Simulation summary

According to PET-MAD-S 1.6 (machine-learned potential), C₁₄H₁₈Br₂At₂N₂ (space group No. 2) has an average volume per atom of 13.9 Å³ per atom.